Computed values

r2SCAN+U predicts that BaPr2NiO5 in Immm has a single-crystal elastic constant C44 of 45.1 GPa, a single-crystal elastic constant C55 of 78.7 GPa and a single-crystal elastic constant C66 of 33.7 GPa.

r²SCAN predicts that orthorhombic Co2 Ni1 in Pnma, #62 has a single-crystal elastic constant C44 of 151 GPa, a single-crystal elastic constant C55 of 45.8 GPa and a single-crystal elastic constant C66 of 156 GPa.

r2SCAN+rVV10 predicts that CH6F6N3P in R-3m has a single-crystal elastic constant C11 of 59.7 GPa, a single-crystal elastic constant C12 of 23.2 GPa, a single-crystal elastic constant C13 of 8.0 GPa, a single-crystal elastic constant C33 of 25.3 GPa, a single-crystal elastic constant C44 of 3.4 GPa and a single-crystal elastic constant C14 of 1.6 GPa.

r2SCAN+rVV10 predicts that monoclinic La6 P1 S5 in C2/m, #12 has a single-crystal elastic constant C44 of 69.3 GPa, a single-crystal elastic constant C55 of 68.9 GPa, a single-crystal elastic constant C66 of 47.9 GPa, a single-crystal elastic constant C15 of -29.4 GPa, a single-crystal elastic constant C25 of 29.4 GPa and a single-crystal elastic constant C35 of 0.2 GPa.

r²SCAN predicts that ZrAs2O7 in C2/c has a single-crystal elastic constant C44 of 62.8 GPa, a single-crystal elastic constant C55 of 67.4 GPa, a single-crystal elastic constant C66 of 39.9 GPa, a single-crystal elastic constant C15 of -49.5 GPa, a single-crystal elastic constant C25 of 0.0 GPa and a single-crystal elastic constant C35 of -3.3 GPa.

r2SCAN+U predicts that monoclinic O12 P3 Ti1 V1 Zn1 in Cc, #9 has a single-crystal elastic constant C46 of 3.0 GPa.

r2SCAN+rVV10 predicts that triclinic C18H24Au2Cl2N8P2 in P-1, #2 has a single-crystal elastic constant C45 of 0.7 GPa, a single-crystal elastic constant C46 of 0.2 GPa and a single-crystal elastic constant C56 of 1.8 GPa.

r²SCAN gives monoclinic Nb2 Pd4 Pt1 in C2/m, #12 a single-crystal elastic constant C46 of 6.7 GPa.

r2SCAN+rVV10 gives monoclinic Ag1 S8 V4 in Pm, #6 a single-crystal elastic constant C46 of -2.9 GPa.

r²SCAN predicts that ScSnO2 in R-3m has a single-crystal elastic constant C11 of 225 GPa, a single-crystal elastic constant C12 of 85.4 GPa, a single-crystal elastic constant C13 of 54.5 GPa, a single-crystal elastic constant C33 of 319 GPa, a single-crystal elastic constant C44 of 32.4 GPa and a single-crystal elastic constant C14 of -3.7 GPa.

r²SCAN predicts that tetragonal Mn1 Pt3 Si4 Y2 in P-4m2, #115 has a single-crystal elastic constant C11 of 220 GPa, a single-crystal elastic constant C12 of 85.8 GPa, a single-crystal elastic constant C13 of 125 GPa, a single-crystal elastic constant C33 of 217 GPa, a single-crystal elastic constant C44 of 73.5 GPa and a single-crystal elastic constant C66 of 63.1 GPa.

r²SCAN predicts that ScCu5 in F-43m has a single-crystal elastic constant C11 of 197 GPa, a single-crystal elastic constant C12 of 105 GPa and a single-crystal elastic constant C44 of 52.6 GPa.

r²SCAN predicts that orthorhombic Al1 C2 Ta4 in Cmcm, #63 has a single-crystal elastic constant C11 of 379 GPa, a single-crystal elastic constant C12 of 196 GPa, a single-crystal elastic constant C13 of 163 GPa, a single-crystal elastic constant C22 of 324 GPa, a single-crystal elastic constant C23 of 180 GPa and a single-crystal elastic constant C33 of 376 GPa.

r²SCAN gives YMg3Pd in P21/m a single-crystal elastic constant C46 of 6.3 GPa.

r²SCAN gives Fe2Pd8Zn in C2/m a single-crystal elastic constant C46 of 1.3 GPa.

r²SCAN gives monoclinic Mg1 N4 Nb1 Sc2 in P2/m, #10 a single-crystal elastic constant C46 of -4.5 GPa.

r²SCAN gives orthorhombic Cu1 Li7 Si2 in Pnma, #62 a single-crystal elastic constant C11 of 86.6 GPa, a single-crystal elastic constant C12 of 4.9 GPa, a single-crystal elastic constant C13 of 23.6 GPa, a single-crystal elastic constant C22 of 86.9 GPa, a single-crystal elastic constant C23 of 12.9 GPa and a single-crystal elastic constant C33 of 87.0 GPa.

r²SCAN predicts that triclinic Pd13 Si2 in P-1, #2 has a single-crystal elastic constant C44 of 64.3 GPa, a single-crystal elastic constant C55 of 39.0 GPa, a single-crystal elastic constant C66 of 44.6 GPa, a single-crystal elastic constant C14 of -6.5 GPa, a single-crystal elastic constant C15 of 32.2 GPa and a single-crystal elastic constant C16 of -14.5 GPa.

r2SCAN+U predicts that triclinic O8 Ti4 V1 in P1, #1 has a single-crystal elastic constant C44 of 88.6 GPa, a single-crystal elastic constant C55 of 66.1 GPa, a single-crystal elastic constant C66 of 77.8 GPa, a single-crystal elastic constant C14 of -12.5 GPa, a single-crystal elastic constant C15 of 12.0 GPa and a single-crystal elastic constant C16 of 1.5 GPa.

r²SCAN predicts that MgRh6Si4 in P-6m2 has a single-crystal elastic constant C11 of 318 GPa, a single-crystal elastic constant C12 of 151 GPa, a single-crystal elastic constant C13 of 177 GPa, a single-crystal elastic constant C33 of 282 GPa and a single-crystal elastic constant C44 of 105 GPa.

r²SCAN predicts that hexagonal In1 N2 Y3 in P63/mmc, #194 has a single-crystal elastic constant C11 of 209 GPa, a single-crystal elastic constant C12 of 63.9 GPa, a single-crystal elastic constant C13 of 53.8 GPa, a single-crystal elastic constant C33 of 205 GPa and a single-crystal elastic constant C44 of 64.3 GPa.

r²SCAN gives rhombohedral Ba2 Ca1 Ga2 in R-3m, #166 a single-crystal elastic constant C11 of 41.6 GPa, a single-crystal elastic constant C12 of 25.9 GPa, a single-crystal elastic constant C13 of 2.9 GPa, a single-crystal elastic constant C33 of 53.8 GPa, a single-crystal elastic constant C44 of 12.0 GPa and a single-crystal elastic constant C14 of 5.5 GPa.

r2SCAN+rVV10 gives triclinic C34H32N4O8Zn2 in P-1, #2 a single-crystal elastic constant C45 of -0.2 GPa, a single-crystal elastic constant C46 of -0.3 GPa and a single-crystal elastic constant C56 of -0.9 GPa.

r2SCAN+U predicts that orthorhombic F8 Mn3 Zn1 in C222, #21 has a single-crystal elastic constant C44 of 8.8 GPa, a single-crystal elastic constant C55 of 22.7 GPa and a single-crystal elastic constant C66 of 20.4 GPa.